DFT results

r2SCAN predicts that rhombohedral ordered Ba0.5Sr0.5F (space group R-3m) (remark: may be too low, without LO-TO splitting) has an upper limit of the phonon spectrum of 282 1/cm.
r²SCAN+rVV10 predicts that Sn2TeAt2 (space group R-3m) has an upper limit of the phonon spectrum of 139 1/cm, a zone-center wavenumber νLO of the highest longitudinal mode of 137 1/cm, a ⟨ωph⟩ of 68 1/cm, a Debye temperature from the mean lattice vibrational frequency of 130 K, a largest phonon band gap of 0 1/cm and an E_ZPE of 12.6 meV atom⁻¹.
r2SCAN predicts that tetragonal Mo2LaRbO8 (space group P4/nnc) has an upper limit of the phonon spectrum of 937 1/cm, a ⟨ωph⟩ of 347 1/cm, a Debye temperature from the mean lattice vibrational frequency of 665 K, a largest phonon band gap of 395 1/cm, an E_ZPE of 64.5 meV atom⁻¹ and a constant-volume specific heat (Cv, 298 K) of 0.423 J g⁻¹ K⁻¹.
r2SCAN gives monoclinic ordered FeSe0.5S1.5 (space group Pm) an upper limit of the phonon spectrum of 447 1/cm, a zone-center wavenumber νLO of the highest longitudinal mode of 447 1/cm, a ⟨ωph⟩ of 293 1/cm, a Debye temperature from the mean lattice vibrational frequency of 562 K, a largest phonon band gap of 0 1/cm and an E_ZPE of 54.5 meV atom⁻¹.
r2SCAN gives monoclinic RbBa2N15 (space group P2/c) an upper limit of the phonon spectrum of 2209 1/cm, a zone-center wavenumber νLO of the highest longitudinal mode of 2208 1/cm, a ⟨ωph⟩ of 535 1/cm, a Debye temperature from the mean lattice vibrational frequency of 1026 K, a largest phonon band gap of 706 1/cm and an E_ZPE of 99.4 meV atom⁻¹.
r2SCAN predicts that LaB2O4Cl (space group P-1) has an upper limit of the phonon spectrum of 1566 1/cm, a zone-center wavenumber νLO of the highest longitudinal mode of 1558 1/cm, a ⟨ωph⟩ of 527 1/cm, a Debye temperature from the mean lattice vibrational frequency of 1011 K, a largest phonon band gap of 101 1/cm and an E_ZPE of 98.0 meV atom⁻¹.
r²SCAN+U gives tetragonal NiSr2SbO6 (space group I4/m) (remark: may be too low, without LO-TO splitting) an upper limit of the phonon spectrum of 737 1/cm.
r2SCAN predicts that Ba2PdCrO6 (space group P-3m1) (remark: has imaginary modes; may be too low, without LO-TO splitting) has an upper limit of the phonon spectrum of 661 1/cm.
r2SCAN gives orthorhombic ZnSiO3 (space group Pbca) an upper limit of the phonon spectrum of 1137 1/cm, a zone-center wavenumber νLO of the highest longitudinal mode of 1137 1/cm, a ⟨ωph⟩ of 460 1/cm, a Debye temperature from the mean lattice vibrational frequency of 883 K, a largest phonon band gap of 56 1/cm and an E_ZPE of 85.6 meV atom⁻¹.
r2SCAN gives orthorhombic GaLaOSe2 (space group Pca21) an upper limit of the phonon spectrum of 502 1/cm, a zone-center wavenumber νLO of the highest longitudinal mode of 502 1/cm, a ⟨ωph⟩ of 187 1/cm, a Debye temperature from the mean lattice vibrational frequency of 359 K, a largest phonon band gap of 0 1/cm and an E_ZPE of 34.8 meV atom⁻¹.
r2SCAN predicts that orthorhombic MgTe2O5 (space group Pbcn) has an upper limit of the phonon spectrum of 817 1/cm, a ⟨ωph⟩ of 339 1/cm, a Debye temperature from the mean lattice vibrational frequency of 650 K, a largest phonon band gap of 51 1/cm, an E_ZPE of 63.0 meV atom⁻¹ and a constant-volume specific heat (Cv, 298 K) of 0.433 J g⁻¹ K⁻¹.
r²SCAN+U+rVV10 gives monoclinic MnMgKCl6 (space group C2/c) an upper limit of the phonon spectrum of 376 1/cm, a ⟨ωph⟩ of 171 1/cm, a Debye temperature from the mean lattice vibrational frequency of 329 K, a largest phonon band gap of 9 1/cm, an E_ZPE of 31.9 meV atom⁻¹ and a constant-volume specific heat (Cv, 298 K) of 0.632 J g⁻¹ K⁻¹.
r²SCAN+U predicts that monoclinic Nb2NiMg2O8 (space group C2/c) has an upper limit of the phonon spectrum of 864 1/cm, a ⟨ωph⟩ of 386 1/cm, a Debye temperature from the mean lattice vibrational frequency of 741 K, a largest phonon band gap of 0 1/cm, an E_ZPE of 71.8 meV atom⁻¹ and a constant-volume specific heat (Cv, 298 K) of 0.571 J g⁻¹ K⁻¹.
r²SCAN+rVV10 predicts that cubic AgBa2As (space group Fm-3m) has an upper limit of the phonon spectrum of 140 1/cm, a zone-center wavenumber νLO of the highest longitudinal mode of 140 1/cm, a ⟨ωph⟩ of 77 1/cm, a Debye temperature from the mean lattice vibrational frequency of 148 K, a largest phonon band gap of 0 1/cm and an E_ZPE of 14.4 meV atom⁻¹.
r²SCAN+U predicts that MgNiMn3O8 (space group R-3m) has an upper limit of the phonon spectrum of 679 1/cm, a zone-center wavenumber νLO of the highest longitudinal mode of 666 1/cm, a ⟨ωph⟩ of 422 1/cm, a Debye temperature from the mean lattice vibrational frequency of 810 K, a largest phonon band gap of 0 1/cm and an E_ZPE of 78.5 meV atom⁻¹.
r²SCAN+U gives triclinic GaFeMn2O6 (space group P1) an upper limit of the phonon spectrum of 665 1/cm, a zone-center wavenumber νLO of the highest longitudinal mode of 663 1/cm, a ⟨ωph⟩ of 363 1/cm, a Debye temperature from the mean lattice vibrational frequency of 696 K, a largest phonon band gap of 0 1/cm and an E_ZPE of 67.5 meV atom⁻¹.